First-principles data

WC predicts that CaLaZn [I4mm, No. 107] has a density of states within about 0.2 eV of the Fermi level of 0.808 states/eV per atom and a mean Fermi velocity of 2.946 10⁵ m/s.
PBEsol+DMFT gives D019 Fe₃Ge (under uniaxial strain of -1.2% in the [0001] direction) a largest lasting moment of a d shell in the paramagnet of 1.341 μB, a largest instantaneous moment of a d shell of 2.120 μB and a mass enhancement of the quasiparticles of 3.380.
r2SCAN meta-GGA predicts that ScHf₂Ru₉ [R-3m, No. 166] (with the lattice vectors of ScHf₂Fe₉) has a density of states within about 0.4 eV of the Fermi level of 1.006 states/eV per atom.
r2SCAN+D3(BJ)-ATM predicts that C₁₈H₈N₄S₂ [C2/m, No. 12] has a hole mass (harmonic mean over directions) of 2.353 m_e.
HSE06 hybrid DFT predicts that ZnAl₄Sb₄S [R3m, No. 160] has a calculated smallest direct gap of 1.084 eV and a hole mass (harmonic mean over directions) of 0.232 m_e.
HSE06 hybrid DFT gives TaNbCo₃Cu [R3m, No. 160] (remark: doubtful: a missing or small moment may come from starting with too little spin, or none) a density of states within about 0.2 eV of the Fermi level of 0.424 states/eV per atom.
GGA-PBEsol gives titanyl fluoride (TiOF₂) [P4/mmm, No. 123] a shear modulus (Hill average) of 72.59 GPa, a Young's modulus (Hill average) of 185.7 GPa, an elastic constant C11 of 310.2 GPa, an elastic constant C12 of 19.99 GPa and an elastic constant C13 of 29.38 GPa.
GGA-PBEsol predicts that InAlN2 [P3m1] has a mean electron effective mass of 0.14 electron masses.
mBEEF predicts that Lu₂CCl₂ [P-3m1, No. 164] (with the lattice vectors of Sc₂CCl₂) has a hole mass (harmonic mean over directions) of 1.014 m_e.
HSE12s predicts that CuAl₈ [I4/mmm, No. 139] has a volume of 15.7 Å³ per atom.
vdW-DF-cx gives Nb2Zr2CN3 [R-3m] a density of states within about 0.2 eV of the Fermi level of 0.357 states/eV per atom.
vdW-DF-C09 gives Ni₃PtAg₅ [Imm2, No. 44] (magnetic moments reversed on every other (100) plane) (remark: doubtful: a label or description may not fit the structure that was computed) a density of states within about 0.4 eV of the Fermi level of 1.072 states/eV per atom and a largest spin moment on one atom of 0.371 μB.
In experiments on SiO2 (amorphous), the band gap is 8.9 eV (approximate). PBE0@PBE predicts that beta-cristobalite silicon(IV) oxide [Fd-3m, No. 227] has a calculated band gap of 7.98 eV.
GGA-PBEsol gives Ti₂Co₄GaAl [P4/mmm, No. 123] a reflectance at 589 nm of 55.68 % and a refractive index at 193 nm of 1.508.
HSE06 hybrid DFT gives C14 TiCr2 [P63/mmc] (-3% biaxial strain in the (0001) plane, other dimensions held) a density of states within about 0.4 eV of the Fermi level of 0.433 states/eV per atom, an energy relative to the unstrained cell of 40.95 meV/atom and a mean in-plane stress, positive in tension of -18.04 GPa.
GGA-PBEsol gives CsRb₂Ag₃As₂ [R-3m, No. 166] ((0001) plane strained biaxially by -1.5%) a mean electron effective mass of 0.25 electron masses.
rMS-RPBEl gives LaNiBi2 [P4/nmm] (on the lattice of LaNiSb2) a density of states within about 0.2 eV of the Fermi level of 0.646 states/eV per atom.
rev-vdW-DF2 gives Fe8S4TeSe3 [I4mm] (+1.2% uniaxial strain along [100]) a density of states within about 0.4 eV of the Fermi level of 0.782 states/eV per atom, an energy relative to the unstrained cell of 0.540 meV/atom and a uniaxial stress, positive in tension of 0.992 GPa.
DFT-LDA gives ZrPt₅Co₂ [I4/mmm, No. 139] a net magnetic moment of 0.56 μB per atom.
r2SCAN meta-GGA predicts that Sc₄CPb₂ [I4/mmm, No. 139] has a calculated band gap of 0.00 eV.
GGA-PBEsol predicts that Ca₂Au₄GaGe₃ [P-4m2, No. 115] (under uniaxial strain of +1% in the [001] direction) has a density of states within about 0.2 eV of the Fermi level of 0.399 states/eV per atom, an energy relative to the unstrained cell of 0.555 meV/atom and a uniaxial stress, positive in tension of 0.858 GPa.
HSE06+D3 predicts that BNH₅I [Cmc2₁, No. 36] has an onset of strong absorption (10 per μm) of 6.095 eV, a reflectance at 589 nm of 7.307 %, a refractive index at 589 nm of 1.741, an extinction coefficient at 589 nm of 0.000, a refractive index at 193 nm of 2.362 and an extinction coefficient at 193 nm of 0.435.
SCAN predicts that Sr₂ScAuO₆ [Fm-3m, No. 225] (under 3 GPa pressure) (remark: doubtful) has a hole mass (harmonic mean over directions) of 2.247 m_e.
TASK predicts that C3H6N8O6 [P-1] (at 2 GPa) has a calculated band gap of 2.18 eV.